{"compound": "Sn2SSeTe2", "space_group": "P3m1, trigonal", "method": "PBEsol", "remark": "doubtful: it includes the strain energy of another functional's geometry", "formation energy [eV per atom]": -0.07}